Within r²SCAN, the (001) surface of Ir2Rh (Immm) (8.1 Å film) is found to have an E_surf of 3.31 J m-2.
The (110) surface of ZrPt5Zn4 (P4/mmm) (4.1 Å film) was studied in PET-OMAD-S (machine-learned potential), where its E_surf equals 1.59 J m-2.
The (110) surface of Hf2FeIn (P4/mmm) (10.7 Å film) was studied in r²SCAN, where its E_surf equals 1.53 J m-2.
The (010) surface of Hf2Nb2CN2 (Imm2) (11.2 Å film) was studied in HSE06 (remark: doubtful: it includes the strain energy of another functional's geometry), where its E_surf equals 1.71 J m-2.
Within WC, the (001) surface of Al2MoO6 (P42/mnm) (17.1 Å film) (remark: doubtful: it includes the strain energy of another functional's geometry) is found to have an E_surf of 1.63 J m-2.
Within r²SCAN+rVV10, the (001) surface of Hf6MnZn5 (Immm) (6.8 Å film) is found to have an E_surf of 2.14 J m-2.
The (001) surface of Pt5Ni4 (C2/m) (7.6 Å film) was studied in mBEEF (remark: doubtful: it includes the strain energy of another functional's geometry), where its E_surf equals 1.94 J m-2.
The (010) surface of Sc3SbSe2 (C2/c) (17.6 Å film) was studied in r²SCAN, where its E_surf equals 0.88 J m-2.
The (110) surface of NbRuNiAl (F-43m) (6.4 Å film) was studied in HISS (remark: doubtful: it includes the strain energy of another functional's geometry), where its E_surf equals 2.13 J m-2.
The (11-20) surface of SnGe4Se2Te3 (R3m) (8.3 Å film) was studied in MS-PBEl (remark: doubtful: it includes the strain energy of another functional's geometry), where its E_surf equals 0.18 J m-2.
The (11-20) surface of AgNiS2 (P63/mmc) (5.0 Å film) was studied in HSE06 (remark: doubtful: it includes the strain energy of another functional's geometry), where its E_surf equals 0.37 J m-2.
Within PET-OMat-S (machine-learned potential), the (10-11) surface of Pt2NiIn4 (R-3m) (10.9 Å film) is found to have an E_surf of 0.65 J m-2.
Within HSE06, the (11-20) surface of Ge5S2Se2Te (R3m) (7.8 Å film) is found to have an E_surf of 0.16 J m-2.
The (010) surface of Hg2ZnTe3 (Cc) (6.8 Å film) was studied in r²SCAN, where its E_surf equals 0.23 J m-2.
Within LDA, the (010) surface of magnesium telluride (Pmmn) (21.0 Å film) (remark: doubtful: it includes the strain energy of another functional's geometry) is found to have an E_surf of 0.31 J m-2.
The (100) surface of Cs2SbOF5 (I4mm) (6.3 Å film) was studied in PBEsol, where its E_surf equals 0.10 J m-2.
The (0001) surface of D019 MoCo3 (P63/mmc) (6.0 Å film) was studied in PBEsol, where its E_surf equals 3.01 J m-2.
Within vdW-DF-cx, the (110) surface of Sc4AsSe4 (I4/m) (18.0 Å film) is found to have an E_surf of 1.13 J m-2.
The (100) surface of GdZnAsO (P4/nmm) (3.9 Å film) was studied in PET-OMat-S (machine-learned potential), where its E_surf equals 0.62 J m-2.
Within HSE06, the (100) surface of La2GeS5 (Pbam) (3.9 Å film) (remark: doubtful: it includes the strain energy of another functional's geometry) is found to have an E_surf of 0.53 J m-2.
Within PBEsol, the (010) surface of AgCu2AuSn2 (Cmcm) (18.9 Å film) is found to have an E_surf of 0.75 J m-2.
Within PBEsol, the (001) surface of cadmium hexafluorozirconate (Fm-3m) (16.9 Å film) is found to have an E_surf of 0.27 J m-2.
The (110) surface of YScZnIn (F-43m) (10.0 Å film) was studied in HSE06 (remark: doubtful: it includes the strain energy of another functional's geometry), where its E_surf equals 1.13 J m-2.
The (100) surface of BaNi3P2 (C2/m) (6.6 Å film) was studied in SevenNet-0 (machine-learned potential), where its E_surf equals 0.75 J m-2.
Within HSEsol, the (001) surface of V2MoO6 (P42/mnm) (8.2 Å film) (remark: doubtful: it includes the strain energy of another functional's geometry) is found to have an E_surf of 1.17 J m-2.
The (10-10) surface of CaZnSn (P63mc) (16.0 Å film) was studied in r²SCAN, where its E_surf equals 1.25 J m-2.
Within PBEsol, the (11-20) surface of NaZrS2 (R-3m) (5.4 Å film) is found to have an E_surf of 0.84 J m-2.
Within r²SCAN, the (100) surface of iridium monoboride (P4/nmm) (17.1 Å film) is found to have an E_surf of 2.39 J m-2.
The (110) surface of MnAu2Ga (Fm-3m) (6.7 Å film) was studied in LDA (remark: doubtful: it includes the strain energy of another functional's geometry), where its E_surf equals 1.19 J m-2.
The (10-10) surface of YScIr (P-62m) (12.2 Å film) was studied in r²SCAN, where its E_surf equals 1.18 J m-2.
Within r²SCAN+D3(BJ)-ATM, the (010) surface of Ca4AuAgN2 (Amm2) (8.8 Å film) is found to have an E_surf of 1.32 J m-2.
Within HSE06, the (100) surface of CoCrAs2 (Pmn21) (10.4 Å film) (remark: doubtful: it includes the strain energy of another functional's geometry) is found to have an E_surf of 1.23 J m-2.